Simulation summary

1. oxygen interstitial (O_i) in the vicinity of the SiO2–4H-SiC(11-20) interface, 0.6 Å deep in the amorphous SiO2 measured from interface #1, number of Si bonds 2 for charge +2 e and 2 for charge -2 e: HISS (remark: one site in one model; a metastable level in HSE06; its rebonding leaves an atom further out short of a bond; the defect moves or rebonds away from this site; its depth differs with its charge; the same calculation in HSE06 missed its lab check) Fermi level above the 4H-SiC VBM at which charge states 0 and -1 have equal formation energy 3.12 eV